Simulation summary

| Crystal | Case | Functional | Remark | Core-level C 1s binding-energy shift (relative to C bonded to 3 H and In in gaseous InMe3) [eV] | Initial-state part of the C 1s shift (relative to C bonded to 3 H and In in gaseous InMe3) [eV] | Final-state (screening) part of the C 1s shift (relative to C bonded to 3 H and In in gaseous InMe3) [eV] |
|---|---|---|---|---|---|---|
| bare amorphous Al2O3 | C atom (bonded to 3 H, and to Al of the surface) of intact adsorbed InMe3, coverage 0.90 per nm² | r²SCAN ΔSCF on r²SCAN+rVV10 geometries | not checked against measurements; one small patch, and a learned potential made the glass; partly dissociated, with a bond stretched by over 18%; at best metastable, as a reacted form is lower | -0.06 | 0.47 | -0.53 |